Relaxed structures from a DFT study of the gas-phase protolysis BBr3 + PH3 → BBr2PH2 + HBr

They can include metastable forms and fragments. Learned potentials proposed many of the starting structures.

A free molecule (1 B, 2 Br, 2 H and 1 P atoms, singlet), relaxed in ωB97X-D3(BJ):
6
pbc="F F F"
P 0.74 0.104 0.972
H 1.483 1.102 0.303
H -0.203 0.946 1.603
B -0.328 -0.464 -0.48
Br -2.141 -0.964 -0.202
Br 0.449 -0.724 -2.196

The reactants' complex (1 B, 3 Br, 3 H and 1 P atoms, singlet), relaxed in ωB97X-D3(BJ):
8
pbc="F F F"
Br -2.303 0.183 -0.766
B -0.341 -0.04 -0.946
Br 0.217 -1.832 -1.59
Br 0.568 1.47 -1.855
P 0.317 0.037 0.879
H 0.035 1.238 1.548
H 1.708 -0.103 1.003
H -0.201 -0.954 1.727
